| Crystal | Space group | Theory | Effective hole mass parallel to the ab plane [m0] | m*<sub>h</sub>,∥c [m0] |
|---|---|---|---|---|
| LiBaScCl<sub>6</sub> | P-31c | r2SCAN+rVV10 | 10 | 7.5 |
| BaAg2Cl8 | I422 | r2SCAN+rVV10 | 4.4 | 3.0 |